Simulation summary

InGaZnO4 (amorphous), O atom (bonded to 2 In and 2 Zn; 3.95 Å from the defect) at interstitial H (charge -1; as a hydroxyl; nearest metals Zn at 2.1 Å, Ga at 2.4 Å, In at 2.5 Å, Zn at 2.6 Å and Zn at 2.7 Å) | LAK on r2SCAN geometries (remark: such values missed their lab check; a learned potential made the glass; metals trap two of the electrons, and in HSE06 such forms are almost never as stable as charge +1; includes a lasting rearrangement of the glass) | C_Q(¹⁷O) 2.43 MHz
amorphous In-Ga-Zn oxide (In:Ga:Zn = 4:2:3), O atom (bonded to 3 In; to 4 In without the defect; 2.99 Å from the defect) at an O vacancy (charge +2; the missing O was bonded to 2 In, 1 Ga and 1 Zn; nearest metals Ga at 2.1 Å, In at 2.4 Å, In at 2.5 Å, Zn at 2.7 Å and In at 3.0 Å) | LAK on r2SCAN geometries (remark: such values missed their lab check; a learned potential made the glass) | C_Q(¹⁷O) -3.26 MHz
amorphous In-Zn-O with In:Zn = 2:1, O atom (bonded to 1 In and 3 Zn at 1.93 to 2.45 Å), sample 1, generated by quenching, no defect introduced | r2SCAN meta-GGA (remark: such values missed their lab check; a learned potential made the glass) | C_Q(¹⁷O) -1.54 MHz | quadrupole asymmetry parameter η 0.61
a-InGaZnO (In:Ga:Zn = 2:1:1), O atom (bonded to 1 In, 1 Ga and 1 Zn at 1.82 to 2.10 Å), sample 5, generated by quenching, no defect introduced | LAK on r2SCAN geometries (remark: such values missed their lab check; a learned potential made the glass) | C_Q(¹⁷O) 3.36 MHz
amorphous Ga-Zn-O with Ga:Zn = 1:5, O atom (bonded to 1 Ga and 3 Zn; 3.39 Å from the defect) at an O vacancy (charge +2; the missing O was bonded to 4 Zn; nearest metals Zn at 1.9 Å, Zn at 2.4 Å, Zn at 2.7 Å, Zn at 2.8 Å and Ga at 3.1 Å) | LAK on r2SCAN geometries (remark: such values missed their lab check; a learned potential made the glass; includes a lasting rearrangement of the glass) | C_Q(¹⁷O) 2.03 MHz
a-InGaZnO (In:Ga:Zn = 3:1:2), O atom (bonded to 3 In and 1 Ga at 1.89 to 2.32 Å), sample 6, generated by quenching, no defect introduced | LAK on r2SCAN geometries (remark: such values missed their lab check; a learned potential made the glass) | C_Q(¹⁷O) 1.51 MHz
a-InGaZnO (In:Ga:Zn = 4:1:1), O atom (bonded to 2 In and 2 Zn; to 2 In, 1 Ga and 1 Zn without the defect; 2.80 Å from the defect) at an O vacancy holding one H (charge -1; as H on metal; the missing O was bonded to 2 In, 1 Ga and 1 Zn; nearest metals Zn at 1.8 Å, In at 1.8 Å, Zn at 2.5 Å, In at 2.7 Å and In at 3.5 Å) | HSE06 on r2SCAN geometries (remark: such values missed their lab check; a learned potential made the glass; it may ionize in a larger cell; metals trap two of the electrons, and in HSE06 such forms are almost never as stable as charge +1) | C_Q(¹⁷O) 3.03 MHz
a-InGaZnO (In:Ga:Zn = 5:1:3), O atom (bonded to 3 In and 1 Zn at 2.07 to 2.29 Å), sample 2, generated by quenching, no defect introduced | LAK on r2SCAN geometries (remark: such values missed their lab check; a learned potential made the glass) | C_Q(¹⁷O) 2.28 MHz
amorphous In-Zn-O with In:Zn = 1:2, O atom (bonded to 2 In and 2 Zn; 2.49 Å from the defect) at an O vacancy holding two H (charge 0; as two H on metals; the missing O was bonded to 4 In; nearest metals In at 2.3 Å, In at 2.6 Å, In at 2.6 Å, In at 2.8 Å and Zn at 3.0 Å) | HSE06 on r2SCAN geometries (remark: such values missed their lab check; a learned potential made the glass) | C_Q(¹⁷O) 2.95 MHz
amorphous In-Ga-O with In:Ga = 3:1, O atom (bonded to 2 In and 1 Ga at 1.82 to 2.18 Å), sample 1, generated by quenching, no defect introduced | r2SCAN meta-GGA (remark: such values missed their lab check; a learned potential made the glass) | C_Q(¹⁷O) 4.46 MHz | quadrupole asymmetry parameter η 0.71
a-InGaZnO (In:Ga:Zn = 5:1:6), O atom (bonded to 1 Ga and 2 Zn; 3.26 Å from the defect) at interstitial H (charge -1; as H on metal; nearest metals Zn at 1.7 Å, Zn at 1.7 Å, Zn at 1.8 Å, In at 2.9 Å and Zn at 3.3 Å) | r2SCAN meta-GGA (remark: such values missed their lab check; a learned potential made the glass; usually not the lowest form at this charge; includes a lasting rearrangement of the glass; the sign means little, as η is near 1) | C_Q(¹⁷O) -2.76 MHz | quadrupole asymmetry parameter η 0.97
a-InGaZnO (In:Ga:Zn = 2:1:2), O atom (bonded to 1 In, 1 Ga and 1 Zn; 3.52 Å from the defect) at an O vacancy (charge +2; the missing O was bonded to 3 In; nearest metals In at 2.2 Å, In at 2.9 Å, In at 3.0 Å, Zn at 3.1 Å and Ga at 3.6 Å) | HSE06 on r2SCAN geometries (remark: such values missed their lab check; a learned potential made the glass) | C_Q(¹⁷O) 4.22 MHz
a-InGaZnO (In:Ga:Zn = 1:3:2), O atom (bonded to 1 In and 2 Ga; 3.19 Å from the defect) at interstitial H (charge -1; as a hydroxyl; nearest metals Zn at 2.6 Å, In at 2.6 Å, In at 2.7 Å, Ga at 3.0 Å and Ga at 3.1 Å) | HSE06 on r2SCAN geometries (remark: such values missed their lab check; a learned potential made the glass; metals trap two of the electrons, and in HSE06 such forms are almost never as stable as charge +1; the sign means little, as η is near 1) | C_Q(¹⁷O) 2.98 MHz
a-InGaZnO (In:Ga:Zn = 10:1:1), O atom (bonded to 3 In and 1 Zn; 3.58 Å from the defect) at interstitial H (charge -1; as a hydroxyl; nearest metals In at 2.6 Å, In at 2.7 Å, In at 2.7 Å, In at 2.8 Å and In at 2.9 Å) | r2SCAN meta-GGA (remark: such values missed their lab check; a learned potential made the glass; it may ionize in a larger cell; metals trap two of the electrons, and in HSE06 such forms are almost never as stable as charge +1) | C_Q(¹⁷O) -2.84 MHz | quadrupole asymmetry parameter η 0.86
Ga2O3 (amorphous), O atom (bonded to 4 Ga; 2.97 Å from the defect) at an O vacancy (charge +2; the missing O was bonded to 3 Ga; nearest metals Ga at 2.3 Å, Ga at 2.4 Å, Ga at 2.7 Å, Ga at 3.0 Å and Ga at 3.3 Å) | LAK on r2SCAN geometries (remark: such values missed their lab check; a learned potential made the glass; the sign means little, as η is near 1) | C_Q(¹⁷O) 3.66 MHz
a-InGaZnO (In:Ga:Zn = 2:2:1), O atom (bonded to 2 In and 1 Ga at 1.90 to 2.11 Å), sample 4, generated by quenching, no defect introduced | LAK on r2SCAN geometries (remark: such values missed their lab check; a learned potential made the glass) | C_Q(¹⁷O) 4.60 MHz
amorphous In-Ga-Zn oxide (In:Ga:Zn = 1:1:2), O atom (bonded to 1 Ga and 2 Zn at 1.81 to 1.93 Å), defect-free, quenched sample 6 | r2SCAN with semicore states (remark: such values missed their lab check; a learned potential made the glass) | C_Q(¹⁷O) 4.35 MHz
amorphous Ga-Zn-O with Ga:Zn = 5:1, O atom (bonded to 4 Ga; 3.27 Å from the defect) at an O vacancy (charge +2; the missing O was bonded to 2 Ga and 1 Zn; nearest metals Ga at 2.0 Å, Zn at 2.4 Å, Ga at 2.9 Å, Ga at 3.0 Å and Ga at 3.1 Å) | HSE06 on r2SCAN geometries (remark: such values missed their lab check; a learned potential made the glass; includes a lasting rearrangement of the glass) | C_Q(¹⁷O) 3.07 MHz
amorphous In-Ga-Zn oxide (In:Ga:Zn = 1:3:6), O atom (bonded to 1 Ga and 3 Zn; 3.88 Å from the defect) at interstitial H (charge -1; as a hydroxyl; nearest metals Zn at 2.3 Å, Zn at 2.4 Å, Ga at 2.4 Å, Zn at 2.7 Å and Zn at 2.9 Å) | r2SCAN meta-GGA (remark: such values missed their lab check; a learned potential made the glass; metals trap two of the electrons, and in HSE06 such forms are almost never as stable as charge +1; the sign means little, as η is near 1) | C_Q(¹⁷O) -2.63 MHz | quadrupole asymmetry parameter η 0.98
amorphous In-Zn-O with In:Zn = 1:1, O atom (bonded to 2 In and 2 Zn at 1.98 to 2.18 Å), sample 3, generated by quenching, no defect introduced | r2SCAN meta-GGA (remark: such values missed their lab check; a learned potential made the glass) | C_Q(¹⁷O) 3.57 MHz | quadrupole asymmetry parameter η 0.88